Crystal	Symmetry	System	Method	Remark	γ_surf [J/m2]
CuZrP2	P4/nmm	(100) surface plane, 3.6 Å slab	MS-B86bl	doubtful: it includes the strain energy of another functional's geometry	1.26